Simulation summary

a-InGaZnO<sub>4</sub> (cooling rate 270 K/ps), Zn atom (bonded to 4 O; 3.88 Å from the defect) at an O vacancy holding two H (charge +2; as one H on metal and a hydroxyl; the missing O was bonded to 2 In, 1 Ga and 1 Zn; nearest metals Ga at 1.7 Å, Zn at 2.2 Å, In at 2.3 Å, In at 2.3 Å and In at 3.7 Å) by LAK on r2SCAN geometries (remark: such values missed their lab check; a learned potential made the glass) -> quadrupole coupling C_Q of ⁶⁷Zn 26.9 MHz